DFT results

According to DFT-r2SCAN, Ba5Sr2Zn (No. 55) has a g(E_F) of 0.71 per eV per atom.

According to DFT-r2SCAN, Ti2Ni2Zn (No. 127) has a g(E_F) of 0.61 per eV per atom.